First-principles data

crystal; functional; shortest interatomic distance across the interface [angstrom]; dipole potential step across the interface [eV]
Fm3̄m Cu(110)/I4̄ InPS₄(100); r²SCAN+rVV10; 2.19; -1.03
Fm-3m ScB12(111) on P63/mmc MoSe2(0001); r²SCAN+rVV10; 2.08; 0.26
P4/nmm Ta₂Se(001)/P4₂/mnm TiO₂(100); r²SCAN+rVV10; 2.90; -1.74
I41md TaAs(101) on P-31m InSiTe3(0001); r²SCAN+rVV10; 2.71; -0.17
Fd3̄m YRh₂(100)/Fm3̄m LiCl(100); r²SCAN+rVV10; 2.49; 1.25
C2/m Pt₃Si(110)/Cmcm MgTi₂O₅(110); r²SCAN+rVV10; 1.71; 1.12
P4/mmm NbRu(101)/F4̄3m ScNiBi(110); r²SCAN+rVV10; 2.57; 0.96
Fm3̄m DyH₂(111)/Fm3̄m GeTe(111); r²SCAN+rVV10; 2.56; -1.17